| formula | system | method | percentage ratio of third-order to harmonic forces under classical thermal sampling | four-phonon scattering as a percentage of all scattering of heat-carrying phonons | coherences' conductivity κ_C as a percentage of total lattice thermal conductivity |
|---|---|---|---|---|---|
| L12 Ir3Ti | 600 K | DFT (r2SCAN) | 19 | 10 | 2 |